According to GGA-PBEsol, Th3Al2 [P4/mbm] (+3% biaxial strain in the (001) plane, other dimensions held) has a calculated band gap of 0.00 eV. In the lab, unstrained Th3Al2 (tetragonal, P4/mbm) shows a band gap of 0 eV (a metal, no gap).

At the WC level, K2SbNbO6 [P4/mmm] (-2.4% biaxial strain in the (001) plane) shows a calculated band gap of 0.69 eV.

At the HSE06@PBE level, Mg$_{8}$S$_{4}$Se$_{3}$Te [P3m1] (+2.25% biaxial strain in the (0001) plane) shows a calculated band gap of 2.13 eV.

According to DFT-LDA, KLaTa2O6 [P4/mmm] has a calculated band gap of 0.00 eV.

According to HSE06@PBE, Ca3SnI8 [P3m1] (-0.5% biaxial strain in the (0001) plane) has a calculated band gap of 2.73 eV.

According to DFT-LDA, Al$_{2}$SeS [P$\bar{6}$m2] (+0.8% biaxial strain in the (0001) plane) has a calculated band gap of 1.04 eV.

At the GW (G0W0@PBEsol) level, rock-salt SrS [Fm-3m] shows a calculated band gap of 3.96 eV. In experiments on it, the band gap is 4.3 eV (face-centred cubic).

At the GW (G0W0@LDA) level, cubic perovskite barium metatitanate (-1.2% biaxial strain in the (001) plane) shows a calculated band gap of 3.09 eV. In experiments on unstrained BaTiO3 (Pm-3m), the band gap is 3.41 eV (thermal gap from high-temperature equilibrium conductivity (above 600 C), conductivity minimum vs PO2).

At the GGA-PBE level, t-zirconium(IV) oxide (+1.5% biaxial strain in the (110) plane, other dimensions held) shows a calculated band gap of 3.97 eV. In the lab, unstrained ZrO2 (tetragonal, P42/nmc) shows a band gap of 5.8 eV.

According to r2SCAN+rVV10, a sheet of GeBiSbS$_{4}$ (+2% biaxial strain in its plane) has a calculated band gap of 0.74 eV.

At the HSE06@PBE level, Be$_{2}$SnSiN$_{4}$ [Ama2] shows a calculated band gap of 3.74 eV.

According to GGA-PBEsol, germanium(IV) oxide [C2/c] has a calculated band gap of 3.59 eV. Measurements on GeO2 (rutile, P42/mnm) find a band gap of 4.68 eV.

According to HSE06@PBE, cubic spinel trigermanium tetranitride has a calculated band gap of 3.10 eV.

According to GGA-PBEsol, SrInPb [Pnma] has a calculated band gap of 0.00 eV.

At the LDA (VWN) level, a sheet of stannous sulfide shows a calculated band gap of 1.39 eV.

According to r2SCAN+D3(BJ), In$_{2}$Ga$_{2}$SSe$_{3}$ [P3m1] (-2% biaxial strain in the (0001) plane) has a calculated band gap of 1.47 eV.

According to r2SCAN meta-GGA, Cs2KScI6 [Fm-3m, #225] has a calculated band gap of 2.73 eV.

According to optB88-vdW, TiGeSiN$_{4}$ [Cm] (on the lattice of SnGeSiN4) (remark: doubtful: the gap is so narrow that the bands may be crossed or inverted) has a calculated band gap of 0.12 eV.

At the LAK level, silicon(IV) oxide [P6$_{2}$22] shows a calculated band gap of 6.04 eV. In the lab, SiO2 (phase not stated) shows a band gap of 9.0 eV (indirect).

According to HSE06 hybrid DFT, Ge2CO6 [C222] has a calculated band gap of 5.17 eV.

According to SCAN, Y$_{3}$Sc$_{2}$InN$_{6}$ [Cm] has a calculated band gap of 0.91 eV.

At the DFT-LDA level, Sn$_{4}$Si$_{4}$C$_{5}$Ge$_{3}$ [P3m1] (at 3 GPa) shows a calculated band gap of 0.00 eV.

At the LDA (VWN) level, NbWS$_{2}$Se$_{2}$ [P$\bar{6}$m2] (+1% biaxial strain in the (0001) plane) shows a calculated band gap of 0.00 eV.

According to GGA-PBEsol, a sheet of ZrTe2 has a calculated band gap of 0.29 eV.